Compound, Symmetry, System, Method, Result
B2 Ga1 In1 N5 Sc1, Cm, -, RPA@r2SCAN, ΔEf -0.57 eV per atom
LiCd2InTe4, I-42m, -, optB88-vdW, elastic stiffness c33 42.45 GPa; elastic stiffness c44 17.55 GPa; VRH Poisson's ratio 0.325; polycrystalline P-wave velocity 3.062 km/s; polycrystalline transverse sound velocity 1.559 km/s; elastic-constant Debye temperature TD 158.9 K
CuAl3P2S2, P-4m2, -, PBEsol, computed bandgap 1.14 eV
YAsTe, P4/nmm, at 4.5 GPa, PET-OMat-S (machine-learned potential), frequency of the lowest Γ-point optical mode (negative values denote imaginary frequencies) 25.26 cm^-1